{"formula": "InSrBa", "sg": "F-43m", "xc": "PBEsol", "K_0 [GPa]": 19}